First-principles data

formula, space group, theory, mean distance from K to its 13 nearest neighbours [Å], mean distance from Na to its 13 nearest neighbours [Å]
ordered K0.5Na1.5Ag4S3, "Cm, No. 8", r²SCAN, 3.408, 3.318